Task: estimate the GGA-PBEsol result for silicon substituting for phosphorus (SiP) (4-fold site) in RbZn4P3 [R-3m] (1 of 12 replaced) (remark: doubtful: the moment doesn't fit the electron count, so bands are partly filled on this k-mesh).
Answer: total spin magnetic moment of the cell 0.555 μ_B and maximum atom-resolved spin moment 0.097 μ_B

Task: estimate the BEEF-vdW result for a neutral fluorine monovacancy (VF) (site 1 of 6) in a sheet of ZnBi2F12 (supercell of 30 atoms) (remark: doubtful: the moment doesn't fit the electron count, so bands are partly filled on this k-mesh).
Answer: total spin magnetic moment of the cell 0.500 μ_B and maximum atom-resolved spin moment 0.097 μ_B

Task: estimate the r²SCAN result for a neutral Si vacancy (site 2 of 2) in keatite (SiO2) [P43212] (36-atom cell).
Answer: total spin magnetic moment of the cell 4 μ_B and maximum atom-resolved spin moment 0.764 μ_B

Q: What does r2SCAN+rVV10 give for Ag substituting for Mn in MnBiVO5 [P1] (1 in 4)?
A: The total spin magnetic moment of the cell is 4 μ_B and the maximum atom-resolved spin moment is 4.301 μ_B.